DFT results

formula	case	theory	distance from K to N (the 3 nearest N) [Å]	stretching force constant between K and N (the 3 nearest N) [eV/Å²]	distance from K to N (the 4th nearest N) [Å]	stretching force constant between K and N (the 4th nearest N) [eV/Å²]
wurtzite gallium nitride	K_Ga, charge -2	r²SCAN	2.40	6.0	2.44	5.3